First-principles data

the Σ55 (9-52)[11-2] symmetric tilt grain boundary in bcc Ta was studied in r2SCAN meta-GGA (remark: may depend on the cell's size), where its minimum Ta-Ta distance equals 2.66 angstrom.